Calculated properties

Within DFT (PBEsol), ordered V5Ge1.5Si1.5 (space group Fmm2) is found to have a mass density of 6.45 g/cm³, a decomposition energy ΔE_d (compound minus competing phases) of 33 meV atom⁻¹ and a density of states at the Fermi energy of 0.59 per eV per atom.
Within HSE06 hybrid DFT, NaCaBe2(BO3)2F (space group Cc) is found to have a calculated E_gap of 7.0 eV.